When a dilute Ni impurity in Al2Ti5N3 in R-3m, no. 166 is calculated with r2SCAN meta-GGA, the heat of solution of Ni is 0.45 eV, the heat of solution of Ni at saturation is 1.40 eV and the change of volume by one atom of Ni is -2.3 Å³.
When a dilute Ni impurity in TiNb2 in C2/m, no. 12 is calculated with r2SCAN meta-GGA, the heat of solution of Ni is -0.47 eV, the heat of solution of Ni at saturation is 0.37 eV and the change of volume by one atom of Ni is -8.7 Å³.